Simulation summary

AuTlS$_{2}$ (#122); DFT-r2SCAN; theoretical band gap 0.00 eV